{"compound": "interstitial O in amorphous Ga-Zn oxide (Ga:Zn = 1:5)", "system": "charge -1, with O bonded to Ga at 1.80 Å, Zn at 1.91 Å, Zn at 2.06 Å", "method": "r2SCAN", "remark": "a learned potential made the glass", "Bader charge on that O atom [e]": -1.30}